compound & space group & system & method & remark & result \\
\hline
HfTiSi2O8 & I-4m2 & -1.2% biaxial strain in the (001) plane & PBE & doubtful & energy difference ΔE with respect to the unstrained lattice 3.717 meV per atom \\
SnPd6GeSi & No. 174 & - & MACE-MPA-0 (machine-learned potential) & - & formation energy per atom -0.59 eV per atom \\
ordered Ni2Si0.25Ge0.75 & No. 187 & at 8 gigapascals & LDA & - & average DOS within approximately ±0.4 eV of the Fermi level 0.533 states/eV per atom \\
1T-tantalum(IV) selenide & No. 164 & +1% biaxial strain parallel to (0001) & rev-vdW-DF2 & - & lowest zone-center optical phonon frequency (negative if imaginary) 145.3 cm⁻¹ \\
CoRuSi4 & No. 166 & - & MACE-MPA-0 (machine-learned potential) & - & lowest zone-center optical phonon frequency (negative if imaginary) 85.92 cm⁻¹ \\
simple cubic Bi & Pm-3m & - & LDA & doubtful & average DOS within approximately ±0.4 eV of the Fermi level 0.596 states/eV per atom; energy per atom referenced to the R-3m structure 36.17 meV per atom; intraband plasma frequency ω_p (E ∥ c) 11.49 eV; bulk resistivity × MFP, basal plane 6.548 10⁻¹⁶ Ω m²; ρλ product along [001] 6.717 10⁻¹⁶ Ω m² \\
Pb2CGe & No. 8 & ε_biax = -3% in the (100) plane, all other strains zero & PET-MAD-S 1.6 (machine-learned potential) & - & energy difference ΔE with respect to the unstrained lattice 16.73 meV per atom; mean in-plane stress (negative in compression) -3.929 GPa \\
NbTaNa2S6 & No. 83 & at 6 gigapascals & PBE & - & theoretical band gap 0.00 eV \\
HgCaC2O6 & No. 148 & - & AM05+U & - & m_e* 0.97 m₀ \\
MoTiSeTe3 & - & atomically thin sheet, constrained to the WMoSeTe3 lattice & WC & doubtful & work function Φ 5.03 eV \\
Cu2GaAlO4 & C2/m & - & PBEsol & - & ρ 5.737 g/cm3; nearest-neighbor distance averaged over all atoms 1.872 Å; lattice constant a 11.47 Å; length of lattice vector b 2.906 Å; unit-cell parameter c 5.050 Å; lattice parameter β (conventional cell) 98.42 deg \\
In3GaZn2O8 & No. 166 & -1.2% biaxial strain parallel to (0001) & HSE06@PBE & - & theoretical minimum direct band gap 3.108 eV \\
In3AlNSb3 & No. 160 & - & PET-OMat-S+D3(BJ) (machine-learned potential) & doubtful: the cell is unstable against strain in DFT & B_0 49 GPa \\
In2Ga2PAs2Sb & Pmm2 & -0.8% uniaxial strain along [001] & PBEsol+D3(BJ) & - & theoretical band gap 0.00 eV \\
L12 PtPd3 & - & - & SevenNet-l3i5 (machine-learned potential) & - & formation energy per atom -0.03 eV per atom \\
TaNbAsP & Cm & +2.4% uniaxial strain along [010] & MS2 & - & theoretical band gap 0.00 eV \\